Within PBE, Hf$_3$ScGa$_2$Al$_2$ in C2/m is found to have an average bond length from Sc to its 12 closest atoms of 2.985 Å and an average bond length from Hf to its 12 closest atoms of 2.985 Å.